DFT results

Formula & Symmetry & Case & Method & Remark & Calculated largest energy gap near the Fermi level [eV] & Calculated gap between the highest occupied and lowest unoccupied levels [eV] & Total spin magnetic moment of the cell [Bohr magnetons] & Maximum site-projected spin moment [Bohr magnetons] \\
\hline
manganous carbonate & P2/c, monoclinic & B atom occupying a C lattice site (B$_{\mathrm{C}}$), 1 in 6 & HSE & not the ground state & 1.981 & 1.337 & 29 & 4.483 \\